DFT results

TiRhZn intermetallic in C2/c, no. 15 by DFT-r2SCAN => mass density 8.299 g cm⁻³, ⟨dNN⟩ 2.570 Å, a 4.605 Å, lattice parameter b 8.424 Å, c-axis lattice parameter 4.586 Å, angle β between the conventional lattice vectors a and c 103.5 degrees